Simulation summary

DFT (PBE) predicts that Ga incorporated on the Fe sublattice (Ga_Fe) in a sheet of iron iodide FeI2 (under +0.5% of biaxial strain in its plane, 25% Ga) (remark: not the ground state) has a work function of 4.8 eV.
DFT (PBE) gives a sheet of GeBi2Te4 a lattice constant a of 4.364 angstrom and a geometric thickness (center to center of the outermost atoms) of 11.05 angstrom.
DFT (PBEsol) predicts that the (010) surface of Ge3STe2 (Cm) (8.1 Å film) has a γ_surf of 0.3 J/m2.
PET-MAD-S 1.6 (machine-learned potential) gives In3P2As (I4/mmm) a volume of 21 Å³ per atom.